Simulation summary

Be on Ga's site next to a vacancy of Ga in wurtzite GaN (P63mc) (charge -2, spin 1, about C1 symmetry, nucleus: Ga with 4 N at 1.93 to 1.97 Å, 1.93 Å from the atom with the most spin) was studied in PBEsol on HSE06 geometries, where its ⁶⁹Ga nuclear quadrupole coupling eQV_zz/h equals -12.7 MHz and its spin density integrated over the atom's Voronoi cell equals 0.001 electrons.

Be on Ga's site next to Si on Ga's site in beta-Ga2O3 (C2/m) (charge +1, spin 1/2, on the Ga site with 4 O at a mean 1.84 Å and the Ga site with 4 O at a mean 1.84 Å, about Cs symmetry, nucleus: Ga with 6 O at 1.90 to 2.06 Å, 2.06 Å from the atom with the most spin, mean of 2 alike) was studied in r2SCAN on HSE06 geometries, where its ⁶⁹Ga nuclear quadrupole coupling eQV_zz/h equals -17.5 MHz and its spin density integrated over the atom's Voronoi cell equals -0.007 electrons.